Calculated properties

Task: estimate the r²SCAN+rVV10 result for Ti6AuZn (space group Pm-3).
Answer: shear modulus G 70 GPa and elastic modulus (E) 180 GPa

Q: What does DFT-r2SCAN give for MnFeAl2 (space group Pmmm)?
A: The shear modulus G is 80 GPa and the elastic modulus (E) is 195 GPa.

Q: What does DFT-r2SCAN give for Zn17W18MoN36 (space group P-3m1)?
A: The shear modulus G is 126 GPa and the elastic modulus (E) is 329 GPa.

Q: What does r²SCAN+rVV10 give for NbIn15As16 (space group I-43m)?
A: The shear modulus G is 27 GPa and the elastic modulus (E) is 71 GPa.

Q: What does r²SCAN+U give for KNa2CrO4 (space group I-42m)?
A: The shear modulus G is 20 GPa and the elastic modulus (E) is 52 GPa.

Task: estimate the DFT-r2SCAN result for CoTe7S7O29(SO3) (space group P1).
Answer: shear modulus G 19 GPa and elastic modulus (E) 46 GPa